First-principles data

We ran rev-vdW-DF2 on an ordered monolayer of the thiol C8H18S (R-SH → RS* + ½ H2, R = octyl) on bare Ni(111) (3.85 molecules per nm², 1 per cell) (remark: not checked against measurements) and found that its ΔE_rxn per molecule (vs uncoated surface + gas, negative if favourable) is -2.27 eV, its monolayer formation energy per unit area from the uncoated surface and the gas (negative if favourable) is -8.7 eV/nm² and its work function of the bare surface is 5.37 eV.
When an ordered monolayer of the phosphonic acid C10H6F17O3P (R-PO(OH)2 → RPO3H* + H*, R = 1H,1H,2H,2H-perfluorodecyl, H* on a surface anion) on uncoated MgO(100) substrate (2.84 × 10¹⁴ molecules/cm², 1 per cell) is calculated with rev-vdW-DF2 (remark: not checked against measurements), the ΔE_rxn per molecule (vs uncoated surface + gas, negative if favourable) is -2.58 eV and the monolayer formation energy per unit area from the uncoated surface and the gas (negative if favourable) is -7.3 eV/nm².
When an ordered monolayer of the alcohol C10H5F17O (R-OH → RO* + H*, R = 1H,1H,2H,2H-perfluorodecyl, H* on a surface anion) on uncovered (10-10) surface of hexagonal wurtzite-type ZnO (1.99 × 10¹⁴ molecules/cm², 1 per cell) is calculated with optB88-vdW on rev-vdW-DF2 geometries (remark: not checked against measurements), the ΔE_rxn per molecule (vs uncoated surface + gas, negative if favourable) is -2.59 eV.
When an ordered monolayer of the alcohol C18H38O (R-OH → RO* + H*, R = octadecyl, H* on a surface anion) on bare GaN(10-10) (3.04 molecules per nm², 1 per cell) is calculated with rev-vdW-DF2 (remark: not checked against measurements), the ΔE_rxn per molecule (vs uncoated surface + gas, negative if favourable) is -3.83 eV and the monolayer formation energy per unit area from the uncoated surface and the gas (negative if favourable) is -11.7 eV/nm².
We ran BEEF-vdW on rev-vdW-DF2 geometries on an ordered monolayer of the thiol C6H5F9S (R-SH → RS* + ½ H2, R = 1H,1H,2H,2H-perfluorohexyl) on uncoated NiAl(110) substrate (3.46 × 10¹⁴ molecules/cm², 2 per cell) (remark: not checked against measurements) and found that its ΔE_rxn per molecule (vs uncoated surface + gas, negative if favourable) is -1.31 eV and its work function of the bare surface is 4.91 eV.
We ran optB88-vdW on rev-vdW-DF2 geometries on an ordered monolayer of the amine C6H7N (R-NH2 → RNH2*, R = phenyl) on bare ZrN(100) (3.18 molecules per nm², 1 per cell) (remark: not checked against measurements) and found that its ΔE_rxn per molecule (vs uncoated surface + gas, negative if favourable) is -1.42 eV.
We ran rev-vdW-DF2 on an ordered monolayer of the amine C10H6F17N (R-NH2 → RNH2*, R = 1H,1H,2H,2H-perfluorodecyl) on pristine Ir(111) (2.24 × 10¹⁴ molecules/cm², 1 per cell) (remark: not checked against measurements; a thicker slab probably binds a little more strongly) and found that its ΔE_rxn per molecule (vs uncoated surface + gas, negative if favourable) is -2.02 eV and its monolayer formation energy per unit area from the uncoated surface and the gas (negative if favourable) is -4.5 eV/nm².
We ran r2SCAN+rVV10 on rev-vdW-DF2 geometries on an ordered monolayer of the phosphonic acid C12H27O3P (R-PO(OH)2 → RPO3* + H2, R = dodecyl) on bare Rh(111) (4.02 molecules per nm², 1 per cell) (remark: not checked against measurements) and found that its ΔE_rxn per molecule (vs uncoated surface + gas, negative if favourable) is -2.02 eV and its work function of the bare surface is 5.24 eV.